First-principles data

* FeMnP2Te6, free-standing 2D crystal: DFT-LDA (remark: doubtful: it includes the strain energy of another functional's geometry) E_mix (reference: FePTe3 and MnPTe3 sheets of the same type) -19.93 meV/atom